Q: What does HSE12 give for the (10$\bar{1}$0) hexagonal MnCu$_4$In surface (P6$_3$mc) (12.7 Å thick film)?
A: The theoretical band gap is 0.00 eV.

Task: estimate the HSE06 result for tetragonal In$_2$Sn$_2$BiSb (P$\bar{4}$m2).
Answer: theoretical band gap 0.00 eV

Task: estimate the PBEsol result for the (101) surface of Hf5Fe4Pd (P4/mmm) (9.1 Å film).
Answer: theoretical band gap 0.00 eV

Task: estimate the HSE06 result for hexagonal Dy$_3$PdIn$_5$ (P$\bar{6}$2m).
Answer: theoretical band gap 0.00 eV

Task: estimate the LDA result for the (100) tetragonal RhPd$_3$ surface (I4/mmm) (5.8 Å thick film).
Answer: theoretical band gap 0.00 eV

Q: What does r²SCAN give for the (010) surface of La2YRhPd2Sn3 (Amm2) (19.6 Å film)?
A: The theoretical band gap is 0.00 eV.

Task: estimate the HSE12s result for the (111) surface of Rh3Ga (Pm-3m) (13.1 Å film).
Answer: theoretical band gap 0.00 eV

Q: What does HSE06 give for the (010) orthorhombic YbBr$_2$ surface (Pbca) (13.5 Å thick film) (remark: doubtful)?
A: The theoretical band gap is 3.19 eV.